r2SCAN run on BaMgPdZn (Cm) finished: lattice constant a = 8.038 Å, lattice constant b = 4.641 Å, lattice constant c = 6.277 Å, density = 5.225 g/cm³, mean distance to the nearest neighbour = 2.811 Å, mean distance from Zn to its 6 nearest neighbours = 2.756 Å
r2SCAN run on ScCuRhSi2 (I-4m2) finished: lattice constant a = 3.859 Å, lattice constant c = 10.03 Å, density = 5.947 g/cm³, mean distance to the nearest neighbour = 2.452 Å
HSE06 run on GeS2 (I-42d), -1.5% biaxial strain in the (001) plane finished: lattice constant a = 5.646 Å, lattice constant c = 9.154 Å, density = 3.113 g/cm³, mean distance to the nearest neighbour = 2.225 Å, shortest distance from Ge to its first shell of neighbours = 2.225 Å, longest distance from Ge to its first shell of neighbours = 2.225 Å [expt.: unstrained GeS2 (II, I-42d): a = 5.48, c = 9.14 Å; unstrained GeS2 (orthorhombic, Fdd2): density 2.94 g/cm³ (287 K)]
r2SCAN run on Al4Co5Ge (No. 123) finished: lattice constant a = 2.849 Å, lattice constant c = 14.10 Å, density = 6.893 g/cm³, mean distance to the nearest neighbour = 2.447 Å, shortest distance from Co to its first shell of neighbours = 2.436 Å, longest distance from Co to its first shell of neighbours = 2.875 Å
r2SCAN run on MgO4Zn3 (No. 215) finished: lattice constant a = 4.559 Å, density = 4.986 g/cm³, mean distance to the nearest neighbour = 1.967 Å, shortest distance from O to its first shell of neighbours = 1.960 Å, longest distance from O to its first shell of neighbours = 1.979 Å
HSE06+D3 run on B2BrI5 (Pm), at 8 GPa finished: lattice constant a = 6.244 Å, lattice constant b = 6.185 Å, lattice constant c = 6.268 Å, density = 5.813 g/cm³, mean distance to the nearest neighbour = 2.028 Å, shortest distance from Br to its first shell of neighbours = 1.881 Å
r2SCAN run on AsIn5NP3 (No. 44), uniaxially strained by -2% along [100] finished: lattice constant a = 4.095 Å, lattice constant b = 4.013 Å, lattice constant c = 28.78 Å, density = 5.308 g/cm³, mean distance to the nearest neighbour = 2.457 Å, shortest distance from N to its first shell of neighbours = 2.262 Å
r2SCAN run on Ag2SSe3Y2 (No. 8), 2 GPa finished: lattice constant a = 14.90 Å, lattice constant b = 4.124 Å, lattice constant c = 7.029 Å, density = 5.636 g/cm³, mean distance to the nearest neighbour = 2.618 Å, shortest distance from Y to its first shell of neighbours = 2.740 Å
r2SCAN run on Co2Ga3Ni (No. 123) finished: lattice constant a = 2.777 Å, lattice constant c = 9.072 Å, density = 9.153 g/cm³, mean distance to the nearest neighbour = 2.472 Å, mean distance from Ni to its 14 nearest neighbours = 2.658 Å
r2SCAN run on Bi2NbTa (No. 25), biaxial ε∥ = +2%, (010) plane finished: lattice constant a = 3.893 Å, lattice constant b = 3.723 Å, lattice constant c = 12.84 Å, density = 12.35 g/cm³, mean distance to the nearest neighbour = 2.881 Å, shortest distance from Nb to its first shell of neighbours = 2.881 Å
r2SCAN run on Cl4Fr2I2Mn (No. 139), biaxial ε∥ = +0.5%, (001) plane finished: lattice constant a = 8.168 Å, lattice constant c = 9.439 Å, density = 4.728 g/cm³, mean distance to the nearest neighbour = 2.723 Å, shortest distance from Mn to its first shell of neighbours = 2.281 Å, longest distance from Mn to its first shell of neighbours = 2.281 Å
r2SCAN run on CdZnSeTe (R3m), +0.8% biaxial strain in the (10-10) plane finished: lattice constant a = 4.318 Å, lattice constant c = 21.36 Å, density = 5.511 g/cm³, mean distance to the nearest neighbour = 2.558 Å, shortest distance from Se to its first shell of neighbours = 2.457 Å, longest distance from Se to its first shell of neighbours = 2.669 Å
r2SCAN run on GaInN2 (No. 156), uniaxially strained by -3% along [0001] finished: lattice constant a = 3.394 Å, lattice constant c = 5.344 Å, density = 6.622 g/cm³, mean distance to the nearest neighbour = 1.987 Å, shortest distance from Ga to its first shell of neighbours = 1.910 Å, longest distance from Ga to its first shell of neighbours = 2.031 Å
r2SCAN run on LaTe2 (No. 12), uniaxially strained by -0.75% along [100] finished: lattice constant a = 9.079 Å, lattice constant b = 5.815 Å, lattice constant c = 8.641 Å, density = 5.834 g/cm³, mean distance to the nearest neighbour = 3.125 Å, shortest distance from Te to its first shell of neighbours = 2.865 Å [expt.: unstrained LaTe2 (Fe2As structure, P4/nmm): density 6.82 g/cm³]
r2SCAN run on Sn5SSe3Te (R3m), -0.75% uniaxial strain along [0001] finished: lattice constant a = 4.248 Å, lattice constant c = 53.44 Å, density = 5.907 g/cm³, mean distance to the nearest neighbour = 3.009 Å, shortest distance from Se to its first shell of neighbours = 3.015 Å, longest distance from Se to its first shell of neighbours = 3.025 Å
r2SCAN run on As2CuGa3Te2 (No. 115) finished: lattice constant a = 4.119 Å, lattice constant c = 11.77 Å, density = 5.636 g/cm³, mean distance to the nearest neighbour = 2.501 Å